We ran r2SCAN, with independent particles on alpha-scandium and found that its extinction coefficient k of the film at 365 nm is 2.30 and its index of refraction of the film at 365 nm is 1.41.

When the yttrium scandium oxide YSc3O6 [No. 206] is calculated with r2SCANh, the computed smallest direct band-gap energy E_g,dir is 5.18 eV, the crystallographic density D_x is 4.23 g/cm³ and the formation energy with respect to competing phases is 34 meV atom⁻¹.

We ran PBEsol, with HSE06's band energies on 1T-zirconium disulphide and found that its acoustic-phonon resistivity share ρ_ac/ρ for electrons (nearest 5%) is 10 %, its electron momentum relaxation time is 12 fs, its electron mobility μ_e along the most favorable axis, from full electron–phonon matrix elements is 38 cm²/(V s), its thermopower magnitude at an electron density of 10¹⁸ cm⁻³ from the same model is 530 uV/K, its electron density-of-states effective mass (HSE06) is 2.07 m_0 and its μ_n (basal plane) is 38 cm²/(V s).

When the technetium germanide Tc2Ge [No. 139] is calculated with r2SCAN meta-GGA, the crystallographic density D_x is 10.68 g/cm³, the formation energy with respect to competing phases is 10 meV atom⁻¹, the cohesive energy (E_coh) is 5.58 eV atom⁻¹ and the N(E_F) is 0.50 per eV per atom.

When Sc3Sb2S [P-3m1] is calculated with r2SCAN+rVV10, the shear elastic modulus is 50 GPa and the Young's modulus is 124 GPa.

We ran r2SCAN, from the optical spectrum on La8Ge5Te [No. 82] and found that its ħω_p (Drude) is 1.55 eV.

We ran r2SCAN+DMFT at 600 K with J = 0.95 eV and a fixed double counting, paramagnetic, with an assumed rate for phonons on LuMn2 [Cmcm] (j: 0.95, double counting: fixed, bands: r2scan, kelvin: 600) and found that its DMFT resistivity in the paramagnetic state at 600 K is 150 μΩ cm and its Seebeck coefficient S of the paramagnetic phase at T = 600 K from DMFT is 6 uV/K.

When the strontium gallium phosphide SrGa2P2 [No. 166] is calculated with HSE06 hybrid DFT, the computed band gap E_g is 0.63 eV.